Compound, Space group, System, Method, Result
Ag2CdSiS4, Pmn21, -, DD-r²SCANH with spin-orbit coupling, DD-r2SCANH minimum direct gap minus fundamental gap 0.00 eV
nickel selenide (Ni2Se3), P-31c, (2-1-12) facet, DFT-r2SCAN, surface energy per unit area 0.49 J/m2
thulium gallium oxide (TmGaO3), P63cm, -, DFT-HSE06, cell volume per atom 11.8 Å3/atom
Ba-Pd-Cu-Al compound BaPdCuAl5, P4mm, -, DFT-r2SCAN, bulk modulus B_0 75 GPa